{"compound": "full-Heusler FeCo2Ge", "measured": "saturation moment per atom 1.43 μB (L2_1)", "method": "DFT-PBEsol", "net spin moment [μB/atom]": 1.36}
{"compound": "C4H16Cl6N2Pt", "space_group": "Immm, No. 71", "method": "r2SCAN+D3(BJ)", "remark": "doubtful", "electron effective mass [mₑ]": 1.71}